DFT results

| Crystal | Symmetry | Case | Functional | Remark | Result |
|---|---|---|---|---|---|
| LiCr2O4 | P21/c | - | r2SCAN | - | mass per unit volume 4.43 g/cm³; energy relative to competing phases 30 meV atom⁻¹; cohesion energy 5.15 eV atom⁻¹; DOS at the Fermi level 0.23 per eV per atom |
| RbAuTe | P213 | - | HSE06 | - | calculated smallest direct band-gap energy E_g,dir 1.47 eV |
| Au2Be | I4/mmm | - | r2SCAN | - | mass per unit volume 15.52 g/cm³; energy relative to competing phases -7 meV atom⁻¹; DOS at the Fermi level 0.24 per eV per atom |
| NbVCo2Sn2 | P6_3/mmc | - | r2SCAN | - | modulus of elasticity in shear 72 GPa; Young's modulus E 186 GPa |
| LuPtAs | F-43m | - | r2SCAN | - | atomic volume 21 Å³/atom |
| Pb2VTcO6 | P4/mbm | transition: Néel | r²SCAN+U fit to orders | - | mean-field T_N from exchange constants fitted to magnetic orderings 1589 K; Curie–Weiss temperature Θ_CW from exchange parameters fitted to magnetic orderings -1194 K; magnon bandwidth W from a fit to the energies of magnetic configurations 348 meV; magnon velocity from energy mapping 72.3 km s⁻¹ |
| K2Pd3S4 | Fmmm | - | HSE06 | - | atomic volume 24 Å³/atom |
| Na4NbS2F3 | R3m | - | HSE06+D3 | - | formation enthalpy -2.3 eV atom⁻¹ |
| MgSnP2 | I-42d | - | PBEsol, at 300 K with vibrations | - | PBEsol volume at 300 K including vibrational effects 24.97 Å³/atom |
| LaMn2NF4 | I4_1/a | - | r²SCAN+U | - | mass per unit volume 4.94 g/cm³; energy relative to competing phases 250 meV atom⁻¹ |
| TiCl2F | Immm | - | r2SCAN | - | net magnetic moment μ 0.0 μ_B/atom |
| InNbF6 | R-3 | - | r²SCAN+U | - | formation enthalpy -3.0 eV atom⁻¹ |
| Hg2GeS4 | I-4 | - | r2SCAN | - | electronic dielectric permittivity ε_el (r2SCAN meta-GGA) 7.24 |
| Li4RuO4 | C2/m | - | r2SCAN | - | atomic volume 10 Å³/atom |
| RhAsS | Pca2_1 | spin-restricted | r2SCAN | - | atomic volume 16 Å³/atom |
| BiCdO2I | I4mm | - | r²SCAN+D4 | - | atomic volume 21 Å³/atom |
| Ba2SbO4 | I4/mmm | - | r²SCAN+rVV10 | - | modulus of elasticity in shear 51 GPa; Young's modulus E 133 GPa |
| Mg3GeSe4 | I4/mmm | - | r²SCAN+rVV10 | - | formation enthalpy -1.1 eV atom⁻¹ |
| S7O (heptasulfur monoxide) | P2_1 | - | r²SCAN+D4 | - | net magnetic moment μ 0.0 μ_B/atom |
| Cs2VI2Cl3 | Cmmm | double counting: following, kelvin: 600 | PBEsol+DMFT at 600 K, paramagnetic | - | paramagnetic bandgap E_g calculated with DMFT 0.6 eV; largest PM-state long-lived site magnetic moment along one axis calculated with DMFT 2.1 μ_B; largest unscreened (instantaneous) local moment along one axis within DMFT 2.33 μ_B |
| LiBeP | P4/nmm | - | r2SCAN | - | formation enthalpy -0.7 eV atom⁻¹ |
| LiAlCr4O8 | F-43m | - | r²SCAN+U | - | formation enthalpy -2.6 eV atom⁻¹ |
| Cs2NiCdH6 | Fm-3m | - | r²SCAN+rVV10 | - | modulus of elasticity in shear 11 GPa; Young's modulus E 27 GPa |
| LaRu2As2 | I4/mmm | - | r2SCAN | - | modulus of elasticity in shear 56 GPa; Young's modulus E 144 GPa |
| La2MgZrO6 | C2/m | - | r2SCAN | - | mass per unit volume 6.14 g/cm³; energy relative to competing phases 19 meV atom⁻¹; cohesion energy 6.82 eV atom⁻¹ |
| (AsBr3)2(As4O4S2) | C2 | - | r²SCAN+D4 | - | formation enthalpy -0.7 eV atom⁻¹ |
| BaSrSn | P4/nmm | - | r2SCAN | - | atomic volume 43 Å³/atom |
| FrRaCrF5 | I4/mmm | transition: Néel | r²SCAN linear response | - | paramagnetic Curie temperature θ_p from linear-response theory -244 K |
| Ce2Sb | I4/mmm | - | r2SCAN | - | formation enthalpy -1.0 eV atom⁻¹ |
| Mn7S2Cl10 | P2/m | - | r²SCAN+U+rVV10 | the magnetic order is undecided | highest magnetic moment on any atom 4.50 μ_B; magnetisation μ_0M 0.70 T; energy of the lowest non-ferromagnetic order relative to the ferromagnetic state -17 meV per magnetic atom |
| Cs2TcI6 | Fm-3m | - | r²SCAN+rVV10 | - | highest magnetic moment on any atom 2.37 μ_B; magnetisation μ_0M 0.00 T; energy of the lowest non-ferromagnetic order relative to the ferromagnetic state -12 meV per magnetic atom |
| Li2GeS3 (lithium metathiogermanate) | Cmc2_1 | - | r²SCAN+rVV10 | - | atomic volume 20 Å³/atom |